{"compound": "Ru2Al3", "space_group": "I4/mmm", "system": "Cr diffusing by the vacancy mechanism, substituting for Ru, as a complex with a vacant Ru site", "method": "PBEsol on r2SCAN geometries", "remark": "not checked against measurements", "impurity–vacancy binding energy (positive if attractive) [eV]": 0.02}
{"compound": "the reaction N2O* → N2* + O* on Rh(111) precovered with 1.9 (EtCp) per nm²", "system": "1.57 nm² cell", "method": "harmonic transition-state theory on rev-vdW-DF2", "remark": "this method missed its lab check on clean surfaces' barriers; no saddle was found on the path", "200 °C forward rate constant, log10(k/s⁻¹)": 13.0, "300 °C forward rate constant, log10(k/s⁻¹)": 13.1, "400 °C forward rate constant, log10(k/s⁻¹)": 13.1, "base-10 logarithm of the per-site reverse rate constant in s⁻¹ at 300 °C and unit coverages": -6.7, "log10 of the reactive sticking coefficient at 300 °C, neglecting site blocking by the layer": 0.0}
{"compound": "cubic boron nitride", "system": "(C(B)–Be(B)) defect complex, q = 0, point group Cs", "method": "PBEsol at r2SCAN's lattice", "interatomic distance d_C–N from the defect C, averaged over 4 adjacent N atoms [Å]": 1.501, "interatomic distance d_Be–N from the defect Be, averaged over 4 adjacent N atoms [Å]": 1.651}
{"compound": "pristine tungsten (110) substrate", "system": "S atom (bonded to 2 H, and to 2 W of the surface) of intact adsorbed H2S, coverage = 0.88/nm2", "method": "RPBE ΔSCF on r2SCAN+rVV10 geometries", "remark": "its lab check passed, but had no case like this; at best metastable, as a reacted form is lower", "S 2p3/2 binding energy (referenced to the Fermi level, calibrated to one measured line) [eV]": 164.25}
{"compound": "Si–O bond cleavage by aqueous H2F3⁻ at Si(OH)2-O in the Si(OH)2O(SiH2O) ring (a cluster model of strained SiO2)", "system": "3 additional explicit H₂O, etchant at 1 mol L⁻¹, associative reaction path", "method": "ωB97M-V/C-PCM//B3LYP-D4", "remark": "this method missed its lab check", "activation free energy at 25 °C (largest rise from the reactants or any earlier minimum) [kJ/mol]": 29.7, "log10 of the per-bond transition state theory rate in s⁻¹ at 25 °C in 1 M etchant": 7.6}
{"compound": "gaseous Sn(CH2SiMe3)Cl3", "system": "name: trichloro(trimethylsilylmethyl)tin", "method": "G0W0@ωB97X-D3(BJ)//ωB97X-D3(BJ)", "remark": "not checked against measurements", "binding energy of occupied level 14, counted from the highest, with levels of like energy grouped [eV]": 22.4, "binding energy of occupied level 15, counted from the highest, with levels of like energy grouped [eV]": 23.5, "binding energy of occupied level 16, counted from the highest, with levels of like energy grouped [eV]": 24.6, "binding energy of occupied level 17, counted from the highest, with levels of like energy grouped [eV]": 25.4}
{"compound": "amorphous InGaZnO4 quenched at 3 K/ps", "system": "O atom (neighbours Ga at 1.81 Å (which has 4 O), Ga at 1.82 Å (4 O), Zn at 2.01 Å (5 O)), defect-free, melt-quenched sample 6, broadened by 1 eV, energy scale aligned to the experimental peak of ZnO", "method": "r2SCAN with a full core hole", "remark": "not checked against measurements; a learned potential made the glass", "maximum cross-section σ_max of the 1st of 2 O K-edge absorption peaks [Mb]": 1.23, "σ_peak (O K-edge, 2nd of 2 peaks) [Mb]": 0.51}
{"compound": "α-cristobalite SiO2(101) with a single-silanol density of 4.9 nm⁻²", "system": "band of the O-H stretch of weakly hydrogen-bonded OH bonded to Si (the lower in wavenumber of 2 such; 4 modes per cell) at the reacting site before the step O-H* + HfCp2Cl2 → O-Hf(C5H5)2Cl* + HCl, 1.6 nm² supercell", "method": "rev-vdW-DF2", "remark": "such values missed their lab check in r2SCAN+rVV10", "intensity-weighted average harmonic wavenumber [cm⁻¹]": 3538}
{"compound": "SiH2I2(ads) → SiHI2(ads) + H(ads) over EtCp-precovered (1.9 per nm²) Co/Si-terminated CoSi(100)", "system": "1.56 nm² surface supercell", "method": "harmonic transition-state theory on optB88-vdW//rev-vdW-DF2", "remark": "the same calculation in rev-vdW-DF2 missed its lab check on clean surfaces' barriers; it may split as it lands", "200 °C forward rate constant, log10(k/s⁻¹)": 11.1, "300 °C forward rate constant, log10(k/s⁻¹)": 11.5, "400 °C forward rate constant, log10(k/s⁻¹)": 11.8}
{"compound": "monoclinic HfO2 (-111) surface after fluorination (18.3 × 10¹⁴ F atoms/cm²)", "system": "C atom (bonded to 3 H and Si; one of 3 alike) of intact adsorbed SiMe3(OMe), coverage = 0.76/nm2", "method": "r2SCAN ΔSCF on r2SCAN+rVV10 geometries", "remark": "its lab check passed, but had no case like this; the surface is metastable, as it has a lower form; a bond of the surface opens", "C 1s core-level binding energy (CLBE, from the surface's pre-adsorption vacuum level, aligned to one measured peak) [eV]": 290.85}
{"compound": "a-SiCN:H with 21 at.% H (modeled as Si46N32C26H28)", "system": "reaction Si-H + HBr → Si-Br + H2 of one molecule with one Si-H bond, attack at a single representative 1.5 Å bond, on a four-coordinate Si with H at 1.50 Å and C at 1.78, 1.82 and 1.97 Å, departing H bound to 1 Si", "method": "r2SCAN+rVV10", "remark": "not checked against measurements; the glass is a bond-switching model; this glass's gap and easiest reactions may be those of defects", "pre-reactive complex energy relative to the separated reactants (free molecule and empty glass) [eV]": -0.53}
{"compound": "diamond(100)-(2×1), with one H on each dimer atom, after adsorbing 2.0 HF per nm²", "system": "removal of one surface atom as CF2(g), 1.01 nm² cell", "method": "r2SCAN+rVV10", "remark": "not checked against measurements; a rebuilt layer, which a real surface needn't reach; an upper bound", "E_removal (easiest site found, any ligands from the surface) [eV]": 5.72}
{"compound": "wurtzite AlN", "space_group": "P63mc", "system": "Li on Al's site next to Li on Al's site, charge -1, spin 1/2, about C1 symmetry, nucleus: Al with 4 N at 1.86 to 1.95 Å, 1.95 Å from the atom with the most spin", "method": "PBEsol on HSE06 geometries", "remark": "the ground state is unsure", "²⁷Al quadrupolar coupling constant [MHz]": 7.74, "Voronoi spin population of the atom [electrons]": 0.007}
{"compound": "β-trisilicon tetranitride", "system": "Tc(Si), charge +2, spin 1/2, about Cs symmetry, nucleus: N with 2 Si at 1.79 Å and 1 Tc at 1.85 Å, 1.85 Å from the atom with the most spin", "method": "DD-PBE0 on HSE06 geometries", "isotropic hyperfine parameter A_iso of ¹⁴N [MHz]": 6.23, "dipolar hyperfine coupling T of ¹⁴N (A∥ = A_iso + 2T) [MHz]": 10.9, "e²Qq/h (¹⁴N) [MHz]": -1.32, "Voronoi spin population of the atom [electrons]": 0.197}
{"compound": "amorphous Al2O3 with 7.2 OH per nm²", "system": "C atom (in C12H33HfN4; bonded to 3 H and C; 3.8 Å above the adsorbate-free surface's top heavy atom; one of 3 alike) of reacted Hf(NEtMe)4 (turned into C12H33HfN4 (with H from the slab, on O)), coverage 0.45 per nm²", "method": "r2SCAN ΔSCF on r2SCAN+rVV10 geometries", "remark": "not checked against measurements; one small patch, and a learned potential made the glass; the surface is metastable, as it has a lower form; other products may be lower", "C 1s binding energy shift relative to C bonded to 3 H and one C in gas-phase Hf(NEtMe)4 [eV]": 0.02}
{"compound": "Mg+Ge co-substituted GaN in the zinc blende structure (cation site fractions: Mg 4.17%, Ge 4.17%)", "system": "cell and ions relaxed to zero stress, single Ga44Mg2Ge2N48 SQS cell", "method": "DFT-r2SCAN", "remark": "not checked against measurements", "unit-cell parameter a [Å]": 4.504}
{"compound": "rock-salt GaN co-doped with 12.5 at.% Be and 12.5 at.% Ti (cation basis)", "system": "cell and ions relaxed to zero stress, single Ga36Be6Ti6N48 SQS cell", "method": "r2SCAN+rVV10", "mean net Bader charge of Ga [e]": 1.75, "mean net Bader charge of Ti [e]": 2.08, "mean net Bader charge of Be [e]": 1.73, "mean net Bader charge of N [e]": -1.79}
{"compound": "otherwise unpassivated Ge(001)-(2×1)", "system": "reaction SnH2* → SnH* + H* (decomposition of an adsorbed fragment; the group's H moves to a surface Ge atom that is two bonds from its site) bridging the two atoms of one dimer (Ge and Ge), surface cell area 2.56 nm²", "method": "RPBE//r2SCAN+rVV10", "remark": "not checked against measurements", "energy change of the reaction [eV]": -0.88}
{"compound": "(001)-oriented polar orthorhombic ZrO2 (space group Pca2_1) between short-circuited titanium-terminated TiN(111) electrodes", "system": "8 cation planes thick, rock-salt TiN strained to fit the film, abrupt single-domain model, polarization counted from cubic fluorite, polarized from bottom to top, with one O moved from the film's outermost layer into the electrode at the bottom interface, one per 80 Å², neutral cell", "method": "PBEsol with a finer k-mesh on r2SCAN+rVV10 geometries", "remark": "the same calculation in r2SCAN+rVV10 missed its lab check; an electrode reconstructed; the defect may be spread over several sites", "E(O moved into electrode) − E(O on its original site) [eV]": 0.51}
{"compound": "non-crystalline In-Zn oxide of metal composition In:Zn = 1:1", "system": "Zn atom (bonded to 5 O; to 4 O without the defect; 2.99 Å from the defect) at an O vacancy (charge +2; the missing O was bonded to 3 In and 1 Zn; nearest metals Zn at 1.8 Å, In at 2.5 Å, In at 2.7 Å, In at 2.7 Å and Zn at 3.0 Å)", "method": "DFT-r2SCAN", "remark": "such values missed their lab check; a learned potential made the glass; includes a lasting rearrangement of the glass", "⁶⁷Zn C_Q [MHz]": 18.2, "asymmetry parameter η of the electric field gradient tensor": 0.72}
{"compound": "amorphous In-Ga-Zn oxide (In:Ga:Zn = 2:3:1)", "system": "O atom (bonded to 1 Ga and 2 Zn; 2.76 Å from the defect) at an O vacancy holding one H (charge -1; as H on metal; the missing O was bonded to 2 In and 1 Ga; nearest metals In at 1.6 Å, Ga at 2.4 Å, In at 2.4 Å, Ga at 2.8 Å and Zn at 3.1 Å)", "method": "LAK on r2SCAN geometries", "remark": "such values missed their lab check; a learned potential made the glass; metals trap two of the electrons, and in HSE06 such forms are almost never as stable as charge +1", "¹⁷O quadrupolar coupling constant C_Q [MHz]": 4.99}
{"compound": "ZrB2", "space_group": "P6/mmm", "system": "Li migration by the interstitial mechanism", "method": "RPBE on r2SCAN geometries", "remark": "not checked against measurements; may not be converged with the cell's size", "solution energy at the highest saddle point, relative to bulk Li [eV]": 6.78}
{"compound": "an O vacancy in a stack of monoclinic HfO2(010) between TiN(001) electrodes with 7.5 more O per nm²", "system": "7.1 Å from the electrode's outer plane at interface 1, in the monoclinic HfO2, at a site bonded to 4 Hf, 9.4×10¹³ per cm²", "method": "LAK", "remark": "one site in one model; only metastable here; a lone defect's would differ; not checked against measurements", "formation energy with the electron reservoir at the electrode Fermi level and O2 molecules as the atomic reservoir [eV]": 6.28, "scavenging energy to move this site's O into the electrode (negative if favourable), on an inner site of the electrode's N, which is pushed towards the interface or into it [eV]": 5.70, "ΔE(O at this site + existing V_N in electrode → O on the N site), negative if downhill [eV]": 1.09, "interface segregation energy of O from this site, nearer interface (negative if favourable) [eV]": 4.03}
{"compound": "molybdenum (110) (clean starting surface, added nitrogen coverage 3.6 nm⁻²)", "system": "recoil ejection of N from the surface, T = 0 K, cell area A = 0.84 nm², E_recoil = 7.295 eV, outward and ⊥ surface, outermost N bound to 3 substrate Mo atoms, single trajectory", "method": "r2SCAN molecular dynamics", "force on nitrogen directed back towards the surface at 5.59 fs [eV/Å]": 5.52, "force on nitrogen directed back towards the surface at 12.78 fs [eV/Å]": 4.72, "force on nitrogen directed back towards the surface at 24.02 fs [eV/Å]": 1.70, "force on nitrogen directed back towards the surface at 40.22 fs [eV/Å]": 0.61, "force on nitrogen directed back towards the surface at 59.87 fs [eV/Å]": 0.16}